Computed values

[DFT-PBE] CaGaGeH [P3m1], (11-20) surface, 4.2 Å film: CBM depth below vacuum = 3.50 eV
[DFT-r2SCAN] SnPb2S3 (110) surface [I4/mmm], 11.9 Å slab: CBM depth below vacuum = 3.07 eV